{"compound": "V₆Mo", "space_group": "C2/m", "system": "(100) facet, 13.3 Å thick film", "method": "hybrid DFT (HSE06)", "calculated band gap [eV]": 0.00}
{"compound": "B2 RhIn", "system": "Ni_{Rh}, 25% Ni-doped", "method": "DFT (r2SCAN)", "density of states within about 0.4 eV of the Fermi level [states/eV per atom]": 0.544}
{"compound": "ω-tungsten diboride", "system": "Bi_{W}, 6.25% Bi-doped", "method": "hybrid DFT (HSE06)", "density of states within about 0.4 eV of the Fermi level [states/eV per atom]": 0.227}
{"compound": "AgIn₂PSe₂", "space_group": "I4̄m2", "system": "(100) facet, 8.4 Å thick film", "method": "DFT (LDA)", "remark": "doubtful: it includes the strain energy of another functional's geometry", "surface energy [J/m²]": 0.56}
{"compound": "Rb₂NbCl₆", "space_group": "Fm3̄m", "system": "V_{Nb}×, 36-atom cell, chemical potentials of the pure elements", "method": "PET-MAD-S 1.6 (machine-learned potential)", "formation energy [eV]": 6.54}
{"compound": "LaCrAs2", "space_group": "R-3m", "method": "r²SCAN+rVV10", "density of states within about 0.2 eV of the Fermi level [states/eV per atom]": 0.102, "spin polarisation near the Fermi level [%]": -14.68, "largest spin moment on one atom [μB]": 3.200}
{"compound": "CsCl-type VRu", "method": "DFT-PBEsol", "density of states within about 0.2 eV of the Fermi level [states/eV per atom]": 1.609, "mean Fermi velocity [10⁵ m/s]": 3.088}
{"compound": "Hf4AuGeN2", "space_group": "P-6m2", "system": "Ga substituting for Au, 1 in 4", "method": "r²SCAN+SOC", "remark": "doubtful", "density of states within about 0.4 eV of the Fermi level [states/eV per atom]": 0.356}